Computed values

[r2SCAN] paracostibite (cobalt sulfoantimonide): εs = 26.9
[r2SCAN] AlNd3NiS7 (P6_3): centroid of the Nd-projected phonon DOS = 107 cm-1, centroid of the Ni-projected phonon DOS = 145 cm-1, centroid of the Al-projected phonon DOS = 341 cm-1, centroid of the S-projected phonon DOS = 238 cm-1